| Formula | System | Method | Remark | Result |
|---|---|---|---|---|
| oxygen-vacancy–hydrogen complex near the interface of an amorphous HfO2 film on amorphous Al2O3 | 0.9 Å into the a-HfO2 from interface 1 | DFT-HSE06 | one site in one model; includes a wider rearrangement of the stack; its depth differs with its charge; this method missed its lab check | transition level above valence band of amorphous HfO2 (+1/-1) 4.49 eV |
| oxygen-vacancy–nitrogen complex near the interface of an amorphous HfO2 film on amorphous SiO2 | 0.3 Å into the a-HfO2 from interface 1 | TASK | one site in one model; a metastable level in HSE06; the glass itself may hold the carrier; the same calculation in HSE06 missed its lab check | transition level above valence band of amorphous HfO2 (+1/0) 0.89 eV; transition level above valence band of amorphous HfO2 (0/-1) 0.88 eV |